Crystal & Symmetry & System & Functional & Remark & Result \\
\hline
ordered Hf$_{0.5}$Zr$_{0.5}$O$_{2}$ & Pc & (V$_{O}$ + N$_{O}$) complex, ordered phase of the alloy, minimum-energy defect configuration at each q & hybrid DFT (HSE06) & the supercell may bias an open shell's anisotropy; not checked against measurements & slope of the defect formation energy versus biaxial strain in the (001) plane (tensile positive) for charge state 0 39 meV/%; ∂E$_{form}$/∂ε for [100] uniaxial loading with free lateral relaxation, tensile strain positive, charge 0 20 meV/% \\
gas-phase dissociation AlH2(OEt)⁻ → AlH(OEt)⁻ + H & - & - & ωB97M-V//ωB97X-D3(BJ) & not checked against measurements & dissociation energy (T = 0 K) 2.44 eV \\
(101) surface of α-cristobalite SiO$_{2}$ with 4.9 Q³ silanols/nm² & - & band of the O-H stretch of weakly hydrogen-bonded OH bonded to Si (the higher in wavenumber of 2 such; one mode per cell) at the reacting site before the step Hf-O-H* + ZrCl4 → Hf-O-ZrCl3* + HCl (earlier: HfCl4 binds at O-H and loses Cl as HCl, then H2O replaces the grafted group's Cl with OH, releasing HCl (three times)), 1.6 nm² per periodic cell & r2SCAN+rVV10 & such values missed their lab check in r2SCAN+rVV10 & harmonic frequency 3747 cm^-1; ω$_{harm}$ (D in place of H) 2729 cm^-1 \\
*Ti(CH$_{3}$)$_{2}$ → *Ti(CH$_{3}$) + *CH$_{3}$ on the Si-terminated (111) facet of C54-TiSi$_{2}$ & - & - & optB88-vdW//rev-vdW-DF2 & the same calculation in rev-vdW-DF2 missed its lab check; the saddle is mainly another motion than the bond's breaking & activation energy from the adsorbed reactant 0.56 eV \\
amorphous indium gallium zinc oxide with an atomic ratio of In:Ga:Zn = 3:1:2 & - & O atom (bonded to 3 In and 1 Zn; 3.76 Å from the defect) at an O vacancy holding two H (charge +2; as one H on metal and a hydroxyl; the missing O was bonded to 2 In and 1 Ga; nearest metals In at 2.1 Å, In at 2.4 Å, Ga at 2.4 Å, Ga at 3.2 Å and Zn at 3.5 Å) & DFT (r2SCAN) & not checked against measurements; a learned potential made the glass; without the cell's charged background, about 0.2 eV higher per unit of positive charge; with the core hole its sign may differ & initial-state chemical shift of the O 1s binding energy from its mean in the defect-free film 0.20 eV; initial-state chemical shift of the O 1s XPS binding energy from the same atom's defect-free value 0.17 eV \\
SiCl$_{3}$I* → SiCl$_{3}$* + I* on the Si-terminated tetragonal WSi$_{2}$(112) surface & - & - & harmonic transition-state theory on RPBE//rev-vdW-DF2 & - & log10 of the site-normalized backward rate constant in s⁻¹ at unit coverages, 300 °C -6.4; reactive sticking coefficient at 300 °C (log10) -11.6 \\
a free-standing (011) film of 8 cation layers cut from polar orthorhombic (Pca21) HfO2 & - & polar axis c, with 1 × (O replaced by N on the positive face and H⁺ added on the negative face) per 37 Å² cell & one-shot HSE06 on r2SCAN+rVV10 orbitals and geometries & not checked against measurements & specific surface energy (mean of both faces, relative to the crystal and free NH3 and H2O at 0 K) 1.80 J m⁻²; relative energy (references: monoclinic P21/c bulk, free NH$_{3}$ and free H$_{2}$O, 0 K) 593.8 meV per cation; E(parent bulk) − E(monoclinic P21/c bulk) 71.9 meV per cation \\
clean (0001) surface of cobalt & - & reaction C2H3O2* → C2H3O* + O* at a full inhibitor layer of acetic acid (bound by AcOH → C2H3O2* + ½ H2; 6.8 per nm²), in-plane cell area 1.47 nm² & transition-state theory on r2SCAN+rVV10 & this method missed its lab check on layers' densities and losses; other bonds change too & Arrhenius E$_{a}$,fwd at 250 °C 1.22 eV; base-10 logarithm of the forward frequency factor in s⁻¹ at 250 °C 13.2; log10 of the first-order rate constant of the forward reaction in s⁻¹ at 250 °C 1.5; log10 of the site-normalised forward rate (s⁻¹) at 250 °C, reverse step neglected 1.5 \\